Simulation summary

With ωB97M-V/SMD//B3LYP-D4, we obtain for the conversion of Si(NH2)3(CH2SiH3) and H2O to SiH3(CH3) and Si(OH)(NH2)3 in an aqueous medium (solutes in molecular (undissociated) form, 1 M in pure water, implicit solvation only) (remark: checked against only a few measurements) a Gibbs energy of reaction at 25 °C of -101.9 kJ/mol and an electronic energy of reaction of -88.7 kJ/mol.

Calculations on the conversion of HF and Si(OH)(OSiH3)(NHSiH3)2 to SiH3(OH) and SiF(OH)(NHSiH3)2 in an aqueous medium (solutes in molecular (undissociated) form, 1 M in pure water, implicit solvation only) with LC-ωPBE-D3(BJ)/SMD//B3LYP-D4 (remark: checked against only a few measurements; the continuum hydrates HF too weakly) yield a Gibbs energy of reaction at 25 °C of -25.5 kJ/mol.

With ωB97M-V/SMD//B3LYP-D4, we obtain for the aqueous reaction H3PO4 + GeH2(OH)(SiH3) → H2O + P(O)(OH)2(OGeH2SiH3) (undissociated molecules at 1 mol/L in pure water, no explicit solvent) (remark: checked against only a few measurements) a Gibbs energy of reaction at 25 °C of -13.9 kJ/mol and an electronic energy of reaction of -33.5 kJ/mol.

Calculations on the conversion of HF and GeH2(GeH3)2 to GeH2F(GeH3) and GeH4 in an aqueous medium (solutes in molecular (undissociated) form, 1 M in pure water, implicit solvation only) with DLPNO-CCSD(T)/CBS//B3LYP-D4 plus ωB97M-V/SMD solvation (remark: checked against only a few measurements; the continuum hydrates HF too weakly) yield a Gibbs energy of reaction at 25 °C of -14.6 kJ/mol.

Calculations on the conversion of H2O and SiH2(OH)(OSiH3) to SiH2(OH)2 and SiH3(OH) in an aqueous medium (solutes in molecular (undissociated) form, 1 M in pure water, implicit solvation only) with PBE0-D3(BJ)/SMD//B3LYP-D4 (remark: checked against only a few measurements) yield a Gibbs energy of reaction at 25 °C of 5.5 kJ/mol.

Calculations on the conversion of H2O and SiF(OH)2(OSiF3) to SiF3(OH) and SiF(OH)3 in an aqueous medium (solutes in molecular (undissociated) form, 1 M in pure water, implicit solvation only) with ωB97M-V/SMD//B3LYP-D4 (remark: checked against only a few measurements) yield a Gibbs energy of reaction at 25 °C of -4.3 kJ/mol and an electronic energy of reaction of 13.5 kJ/mol.

With r²SCAN-D4/SMD//B3LYP-D4, we obtain for the aqueous reaction CH3C(O)OOH + SiH(GeH3)2(SiH3) → CH3COOH + SiH(GeH3)2(OSiH3) (undissociated molecules at 1 mol/L in pure water, no explicit solvent) (remark: checked against only a few measurements) a Gibbs energy of reaction at 25 °C of -461.9 kJ/mol.

With DLPNO-CCSD(T)/CBS//B3LYP-D4 plus ωB97M-V/SMD solvation, we obtain for the conversion of CH3C(O)OOH and SiH2(OH)(SiH2F) to CH3COOH and SiH2(OH)(OSiH2F) in an aqueous medium (solutes in molecular (undissociated) form, 1 M in pure water, implicit solvation only) (remark: checked against only a few measurements) a Gibbs energy of reaction at 25 °C of -582.0 kJ/mol.

Calculations on the conversion of H2O and Si(OH)2(NHSiH3)(CH2SiH3) to SiH3(NH2) and Si(OH)3(CH2SiH3) in an aqueous medium (solutes in molecular (undissociated) form, 1 M in pure water, implicit solvation only) with ωB97M-V/C-PCM//B3LYP-D4 (remark: checked against only a few measurements) yield a Gibbs energy of reaction at 25 °C of -41.6 kJ/mol.

Calculations on the conversion of H2O2 and SiH(OH)2(SiH3) to H2O and Si(OH)3(SiH3) in an aqueous medium (solutes in molecular (undissociated) form, 1 M in pure water, implicit solvation only) with r²SCAN-D4/SMD//B3LYP-D4 (remark: checked against only a few measurements) yield a Gibbs energy of reaction at 25 °C of -447.5 kJ/mol.

With r²SCAN-D4/SMD//B3LYP-D4, we obtain for the aqueous reaction HF + GeH2(SiH3)2 → GeH2F(SiH3) + SiH4 (undissociated molecules at 1 mol/L in pure water, no explicit solvent) (remark: checked against only a few measurements; the continuum hydrates HF too weakly) a Gibbs energy of reaction at 25 °C of -30.0 kJ/mol.

With ωB97M-V/C-PCM//B3LYP-D4, we obtain for the aqueous reaction SiF2(SiH3)2 + H2O2 → SiF2(SiH3)(OSiH3) + H2O (undissociated molecules at 1 mol/L in pure water, no explicit solvent) (remark: checked against only a few measurements) a Gibbs energy of reaction at 25 °C of -552.3 kJ/mol.

With DLPNO-CCSD(T)/CBS//B3LYP-D4 plus ωB97M-V/SMD solvation, we obtain for the aqueous reaction H3PO4 + Si(OSiH3)3(NHSiH3) → SiH3(NH2) + Si(OSiH3)3(OP(O)(OH)2) (undissociated molecules at 1 mol/L in pure water, no explicit solvent) (remark: checked against only a few measurements) a Gibbs energy of reaction at 25 °C of -28.0 kJ/mol.

With LC-ωPBE-D3(BJ)/SMD//B3LYP-D4, we obtain for the aqueous reaction H2O + Ge(SiH3)3(SiH2OH) → SiH2(OH)2 + GeH(SiH3)3 (undissociated molecules at 1 mol/L in pure water, no explicit solvent) (remark: checked against only a few measurements) a Gibbs energy of reaction at 25 °C of -78.0 kJ/mol.

With r²SCAN-D4/SMD//B3LYP-D4, we obtain for the conversion of H3PO4 and SiH3(OSiH3) to P(O)(OH)2(OSiH3) and SiH3(OH) in an aqueous medium (solutes in molecular (undissociated) form, 1 M in pure water, implicit solvation only) (remark: checked against only a few measurements) a Gibbs energy of reaction at 25 °C of 10.3 kJ/mol.

With r²SCAN-D4/SMD//B3LYP-D4, we obtain for the conversion of H2O2 and SiF2(OH)(OSiH3) to SiF2(OH)(OOH) and SiH3(OH) in an aqueous medium (solutes in molecular (undissociated) form, 1 M in pure water, implicit solvation only) (remark: checked against only a few measurements) a Gibbs energy of reaction at 25 °C of 32.7 kJ/mol.

Calculations on the conversion of NH3 and SiH2(SiH3)2 to SiH(NH2)(SiH3)2 and H2 in an aqueous medium (solutes in molecular (undissociated) form, 1 M in pure water, implicit solvation only) with ωB97M-V/C-PCM//B3LYP-D4 (remark: checked against only a few measurements) yield a Gibbs energy of reaction at 25 °C of -7.8 kJ/mol.

With ωB97M-V/SMD//B3LYP-D4, we obtain for the conversion of HF and Ge(OH)2(OGeH3)2 to GeH3(OH) and GeF(OH)2(OGeH3) in an aqueous medium (solutes in molecular (undissociated) form, 1 M in pure water, implicit solvation only) (remark: checked against only a few measurements; the continuum hydrates HF too weakly) a Gibbs energy of reaction at 25 °C of -23.9 kJ/mol and an electronic energy of reaction of -15.8 kJ/mol.

Calculations on the conversion of NH3 and Si(OH)(OSiH3)3 to Si(OH)(NH2)(OSiH3)2 and SiH3(OH) in an aqueous medium (solutes in molecular (undissociated) form, 1 M in pure water, implicit solvation only) with LC-ωPBE-D3(BJ)/SMD//B3LYP-D4 (remark: checked against only a few measurements) yield a Gibbs energy of reaction at 25 °C of 49.7 kJ/mol.

With LC-ωPBE-D3(BJ)/SMD//B3LYP-D4, we obtain for the aqueous reaction HBr + Zr(OH)3(OZr(OH)3) → ZrBr(OH)3 + Zr(OH)4 (undissociated molecules at 1 mol/L in pure water, no explicit solvent) (remark: checked against only a few measurements) a Gibbs energy of reaction at 25 °C of -35.9 kJ/mol.

With ωB97M-V/C-PCM//B3LYP-D4, we obtain for the aqueous H2O2 + W(O)2(OH)(OW(O)2(OH)) reaction that gives W(O)2(OH)2 + W(O)2(OH)(OOH) (solutes in molecular (undissociated) form, 1 M in pure water, implicit solvation only) (remark: checked against only a few measurements) a Gibbs energy of reaction at 25 °C of 10.6 kJ/mol.

Calculations on the aqueous HCl + Ta(O)(OH)2(OTa(O)(OH)2) reaction that gives Ta(O)Cl(OH)2 + Ta(O)(OH)3 (solutes in molecular (undissociated) form, 1 M in pure water, implicit solvation only) with ωB97M-V/SMD//B3LYP-D4 (remark: checked against only a few measurements) yield a Gibbs energy of reaction at 25 °C of -10.1 kJ/mol and an electronic energy of reaction of -4.9 kJ/mol.

With ωB97M-V/C-PCM//B3LYP-D4, we obtain for the aqueous reaction Cl2 + Ga(OH)2(PH2)(H2O) → PH2Cl + GaCl(OH)2(H2O) (undissociated molecules at 1 mol/L in pure water, no explicit solvent) (remark: checked against only a few measurements) a Gibbs energy of reaction at 25 °C of -268.5 kJ/mol.

With PBE0-D3(BJ)/SMD//B3LYP-D4, we obtain for the aqueous reaction HF + [Si(OH)3(OAl(OH)3)]⁻ → SiF(OH)3 + [Al(OH)4]⁻ (solutes in molecular (undissociated) form, 1 M in pure water, implicit solvation only) (remark: checked against only a few measurements; the continuum hydrates HF too weakly; continuum solvation is poor at so high a charge) a Gibbs energy of reaction at 25 °C of -7.5 kJ/mol.